{"compound": "Ba2SrCo3O6", "space_group": "P6_322", "method": "PBE+U", "unit-cell parameter a [Å]": 6.605, "cell length c [Å]": 11.71}
{"compound": "RuCoAl2", "space_group": "P4/mmm", "system": "at 9 GPa", "method": "DFT (PBEsol)", "unit-cell parameter a [Å]": 2.870, "cell length c [Å]": 5.729, "calculated density [g/cc]": 7.528, "average nearest-neighbour interatomic distance [Å]": 2.468, "shortest Al nearest-neighbour distance [Å]": 2.452, "d_max from Al to its first coordination shell [Å]": 2.976}
{"compound": "AlB7N8", "space_group": "Cm", "system": "at 1 GPa", "method": "PBE+D3(BJ)", "unit-cell parameter a [Å]": 13.71, "lattice parameter b [Å]": 2.564, "cell length c [Å]": 8.875, "calculated density [g/cc]": 2.423, "average nearest-neighbour interatomic distance [Å]": 1.460, "shortest N nearest-neighbour distance [Å]": 1.387}
{"compound": "In3PAsBi", "space_group": "Pm", "system": "+0.8% biaxial strain in the (001) plane", "method": "DFT (PBE)", "unit-cell parameter a [Å]": 7.839, "lattice parameter b [Å]": 4.490, "cell length c [Å]": 10.95, "calculated density [g/cc]": 5.683, "average nearest-neighbour interatomic distance [Å]": 2.690, "shortest Bi nearest-neighbour distance [Å]": 2.885}
{"compound": "ScSb2S4I", "space_group": "P4/mmm", "method": "r2SCAN meta-GGA", "unit-cell parameter a [Å]": 4.644, "cell length c [Å]": 11.74, "calculated density [g/cc]": 3.564, "average nearest-neighbour interatomic distance [Å]": 2.698}
{"compound": "Sr3V2AlO9", "space_group": "Cm", "method": "PBE+U", "unit-cell parameter a [Å]": 9.466, "lattice parameter b [Å]": 5.494, "cell length c [Å]": 6.719, "∠(a, c) of the conventional cell [deg]": 90.60}
{"compound": "PtNi3", "space_group": "C2/m", "system": "+1% uniaxial strain along [010]", "method": "DFT (PBE)", "unit-cell parameter a [Å]": 8.563, "lattice parameter b [Å]": 2.674, "cell length c [Å]": 8.787, "calculated density [g/cc]": 12.54, "average nearest-neighbour interatomic distance [Å]": 2.484, "shortest Ni nearest-neighbour distance [Å]": 2.438}
{"compound": "ordered Hf0.5Ti0.5Cl3", "space_group": "P312", "system": "at 3 GPa", "method": "PBE+D3(BJ)", "unit-cell parameter a [Å]": 5.913, "cell length c [Å]": 5.626, "calculated density [g/cc]": 4.280, "average nearest-neighbour interatomic distance [Å]": 2.444, "Ti-site bond length averaged over the 6 nearest neighbours [Å]": 2.442}